Simulation summary

Compound  System  Functional  Remark  Coverage-induced change in adsorption energy from the clean surface (positive if weaker) [eV]
C₂H₅(ads) on Ru(0001) precovered with cyclopentadienyl (Cp) groups at 1.9 per nm²  simulation cell of 1.59 nm² in the surface plane  rev-vdW-DF2  this method missed its lab check on clean surfaces; the clean surface's cell may differ in width  0.24